Simulation summary

formula	symmetry	system	theory	remark	result
trirutile nickel antimonate	-	(110)-oriented surface	r²SCAN	-	γ_surf 1.36 J/m²
SrMgB₂O₅	No. 14	-	r²SCAN	-	K0 89 GPa
NbW₂Mo₈	No. 12	(110)-oriented surface	r²SCAN	-	γ_surf 3.34 J/m²
AgZnInTe₃	No. 122	(110)-oriented surface	r2SCAN+rVV10	-	γ_surf 0.39 J/m²
cesium tetratitanate (Cs₂Ti₄O₉)	No. 12	-	HSE	-	calculated smallest valence-to-conduction band separation at the same k-point 4.85 eV
Bi₄MgO₉	No. 13	-	a photodiode's simulation (drift-diffusion, with HSE06's gap and AMSET on r2SCAN's bands)	-	bandwidth (BW) as a photodiode 1.17 GHz; product of 3 dB bandwidth and QE 1.17 GHz; photocurrent density at saturation 157.1 A/cm²; quantum efficiency at a wavelength of 355 nm 100 %
Hf₂AlSi	No. 38	-	r²SCAN	-	K0 139 GPa
Mn₂VO₅	No. 15	-	r2SCAN with the gap of HSE06, with independent particles	-	193 nm k value of the film 1.13; refractive index n of the film at 193 nm 2.01
Cu₂Ga₂Se₃S	No. 5	-	AMSET without the carriers' screening of phonons (r2SCAN's bands fitted to HSE06's, with spin-orbit coupling)	-	p-type carrier mobility at 600 K computed with AMSET 29 cm²/(V s); p-type PF_max (AMSET, 600 K) 23.1 μW/(cm K²); Seebeck coefficient calculated with AMSET at 600 K and a hole concentration of 10¹⁹ cm⁻³ 415 uV/K; ZT_max (p-type, T = 600 K, κph assumed) 0.69; μh (AMSET, 600 K, second-best axis) 26 cm²/(V s); polar optical phonon scattering rate of holes in the pure crystal at 600 K 74.9 per ps
AgCd7	P-6m2	-	GGA-PBEsol	-	net magnetization 0.00 Bohr magnetons per atom
Bi₃SbSe₆	No. 11	(103̄)-oriented surface	r2SCAN+rVV10	-	γ_surf 0.28 J/m²
Tb₃PdGe₃	No. 12	-	r²SCAN	4f levels left out	calculated bandgap 0.00 eV
CaPdGe₂	No. 63	(111)-oriented surface	r²SCAN	-	E_vac − EF 3.81 eV
Tb₂NiSi₂	No. 12	(201̄)-oriented surface, no spin	r²SCAN	-	γ_surf 0.97 J/m²
Hf₂NbMn₃	No. 38	-	r²SCAN	the magnetic order is undecided	net magnetization 0.00 Bohr magnetons per atom
TiTa₂Mo	No. 216	-	r2SCAN+rVV10, for the best-conducting or the mean polarisation	above a zero of ε1 at 2.03 eV that is too damped to count	energy ħω_pl of the lowest plasma resonance (highest-conductivity or mean polarisation) 14.59 eV
iron trialuminide (FeAl₃)	No. 136	(111)-oriented surface, no spin	r²SCAN	may be polar	γ_surf 1.85 J/m²
4H hexagonal perovskite barium rhodate	-	(101̄0)-oriented surface	r²SCAN	-	E_vac − EF 3.45 eV
Ca₂Ru₃O₈	No. 12	-	r²SCAN	-	maximum local magnetic moment 1.18 μ_B; saturation magnetic polarisation Js 0.00 T; energy change from FM to the most stable non-FM ordering -54 meV per magnetic atom
C15 YCo₂	-	(311)-oriented surface	r²SCAN	-	E_vac − EF 3.32 eV
Y₆RuSe₅	No. 12	-	HSE	-	calculated bandgap 0.00 eV
MgPt7	Fm-3m	-	r2SCAN+rVV10	-	mean atomic volume 15.0 Å3/atom
defect chalcopyrite cadmium thiogallate	No. 82	-	DD-r2SCANH with spin-orbit coupling	-	energy by which the lowest direct gap exceeds the band gap with the DD-r2SCANH functional 0.00 eV
CdAlSbTe	No. 31	gap: own, wavelength: 589, thickness: 500	r²SCAN	-	calculated offset of the absorption edge above Eg 0.13 eV; calculated EP at the smallest direct gap 4.52 eV; refractive index n (λ = 589 nm) 3.46; birefringence (λ = 589 nm) 0.110